Calculated properties

* Zn2Sc2O5 (space group P63/mmc), -2.25% biaxial strain in the (11-20) plane, other dimensions held: MACE-MPA-0 (machine-learned potential) energy relative to the unstrained structure 12.28 meV atom⁻¹, mean in-plane stress (negative in compression) -7.324 GPa
* TbRhSi3 (space group I4mm), +0.75% biaxial strain in the (001) plane: CHGNet 0.3.0 (machine-learned potential) energy relative to the unstrained structure 0.587 meV atom⁻¹, mean in-plane stress (negative in compression) 0.638 GPa
* WTe2, 2D sheet, +1.6% uniaxial strain in its plane, at right angles to a shortest lattice vector: DFT (PBEsol) energy relative to the unstrained structure 2.463 meV atom⁻¹, uniaxial stress (tension positive) 1.467 N/m
* spinel Na2MoO4, -0.75% biaxial strain in the (111) plane: PET-MAD-S 1.6 (machine-learned potential) energy relative to the unstrained structure 0.480 meV atom⁻¹, mean in-plane stress (negative in compression) -0.775 GPa
* ScInN2 (space group C2/m), +0.5% biaxial strain in the (001) plane: DFT (LDA) energy relative to the unstrained structure 0.700 meV atom⁻¹, mean in-plane stress (negative in compression) 1.900 GPa
* GeSi3O8 (space group Cmmm), +0.8% biaxial strain in the (001) plane: PET-OMAD-S+D3(BJ) (machine-learned potential) energy relative to the unstrained structure 1.564 meV atom⁻¹, mean in-plane stress (negative in compression) 3.763 GPa
* InGaPAs (space group Cm), -3% biaxial strain in the (001) plane: PET-OMat-S (machine-learned potential) energy relative to the unstrained structure 15.36 meV atom⁻¹, mean in-plane stress (negative in compression) -3.395 GPa
* ZrVWC2 (space group R3m), +2.4% biaxial strain in the (0001) plane: DFT (PBEsol) energy relative to the unstrained structure 16.60 meV atom⁻¹, mean in-plane stress (negative in compression) 9.345 GPa